Computed values

The recoil ejection of Si from the surface of Cl-passivated 2×1 Si(100) surface with each dimer atom capped by a single Cl (Si given 13.44 eV along the outward surface normal, 4 Si-Si bonds to the rest of the surface, Δz = 3.15 Å below the highest atom, 1.18 nm² cell, 0 K, single run) was studied in r²SCAN molecular dynamics, where its displacement of Si along the outward surface normal after 5.71 fs equals 0.54 angstrom, its displacement of Si along the outward surface normal after 12.03 fs equals 1.07 angstrom, its displacement of Si along the outward surface normal after 17.96 fs equals 1.51 angstrom, its displacement of Si along the outward surface normal after 25.81 fs equals 2.03 angstrom, its displacement of Si along the outward surface normal after 34.89 fs equals 2.54 angstrom and its displacement of Si along the outward surface normal after 45.49 fs equals 3.01 angstrom. The recoil ejection of Si from the surface of Si3N4 (amorphous, with F and NH, rearranged) (Si atom 1.73 Å below the topmost atom, with 4 Si-N bonds to the surface, 18.44 eV recoil along the outward surface normal, 1.16 nm² cell, 0 K, single trajectory) was studied in r²SCAN molecular dynamics (remark: a learned potential made the glass), where its displacement of Si along the outward surface normal after 4.94 fs equals 0.54 angstrom, its displacement of Si along the outward surface normal after 10.74 fs equals 1.06 angstrom, its displacement of Si along the outward surface normal after 17.17 fs equals 1.58 angstrom, its displacement of Si along the outward surface normal after 22.92 fs equals 2.01 angstrom, its displacement of Si along the outward surface normal after 30.52 fs equals 2.53 angstrom and its displacement of Si along the outward surface normal after 39.32 fs equals 3.01 angstrom.